rev-vdW-DF2//r2SCAN+rVV10 gives the reaction Cl* + SiMe3* → SiMe3Cl (ligand's removal by a reducing agent's fragment; following SiMe3Cl → SiMe3* + Cl*; the grafted Si is bonded to three Ru of the surface) on clean (0001) surface of Ru (cell cross-section 1.01 nm² parallel to the surface) (remark: not checked against measurements) a reaction energy (to the separated products) of 1.90 eV, a reaction energy (to the adsorbed products, before desorption) of 1.22 eV and a desorption energy of the gaseous product of 0.68 eV.
RPBE//rev-vdW-DF2 predicts that the elementary step CHNH* + * → CH* + NH* on Mo(321) (remark: not checked against measurements) has a reaction energy (each species adsorbed separately) of -0.91 eV.